We ran RPBE on a single Mg adatom at an A step (with a square microfacet) of Pt(111) (remark: the same calculation in r2SCAN+rVV10 missed its lab check on metal adatoms) and found that its adatom adsorption energy at the lower step edge, referenced to the isolated atom (negative if bound) is -3.445 eV.